First-principles data

r²SCAN+D3(BJ) run on monoclinic Se3Te2 in Cc, no. 9, +3.6% biaxial (001) strain at constant perpendicular cell length finished: hole effective mass (harmonic mean over directions) = 0.825 m_e
MS-PBEl run on CSe in Pnma (remark: doubtful) finished: hole effective mass (harmonic mean over directions) = 6.143 m_e
optB88-vdW run on marcasite FeS2 in Pnnm, +1.2% uniaxial strain along [010] finished: hole effective mass (harmonic mean over directions) = 0.823 m_e
TASK run on cubic RhAgRb2F6 in Fm-3m, no. 225 (remark: doubtful) finished: hole effective mass (harmonic mean over directions) = 7.353 m_e
GGA-PBEsol run on orthorhombic GeSiCSn in I212121, no. 24, under uniaxial strain of +2% in the [010] direction (remark: doubtful) finished: hole effective mass (harmonic mean over directions) = 0.467 m_e
mBJ run on tetragonal MgCaRb2As2 in P-4m2, no. 115 (remark: doubtful) finished: hole effective mass (harmonic mean over directions) = 2.386 m_e
DFT-LDA run on monoclinic SnCd5S5Se in Cm, no. 8, at the lattice parameters of Cd5ZnS5Se finished: hole effective mass (harmonic mean over directions) = 1.611 m_e
mBJ run on trigonal Ti3Sr2BaO9 in P-3m1, no. 164, under uniaxial strain of +2.4% in the [11-20] direction (remark: doubtful: the result may have an error that comes from the set-up or the analysis) finished: hole effective mass (harmonic mean over directions) = 1.422 m_e